DFT results

crystal & symmetry & case & theory & remark & result \\
\hline
WS3 & P6/mmm & at 2 GPa & DFT-PBEsol & - & volume 26.6 Å³/atom \\
Li2CaMn3O8 & R-3m & - & SevenNet-l3i5 (machine-learned potential) & without LO-TO splitting & highest zone-center phonon 606 cm-1 \\
trigonal HfZrSnS6 & P3m1 & - & PET-OMat-S+D3(BJ) (machine-learned potential) & - & elastic constant C44 12.48 GPa; Poisson's ratio (Hill average) 0.233 \\
ReW2O9 & P-3m1 & -1% uniaxial strain along [11-20] & DFT-PBE & - & computed band gap 0.00 eV \\